rhombohedral RbCd(NO$_{2}$)$_{3}$ (R3, No. 146) / r²SCAN / formation energy per atom: -0.71 eV per atom
rhombohedral LaYSc (R3m, No. 160) / r²SCAN / formation energy per atom: 0.07 eV per atom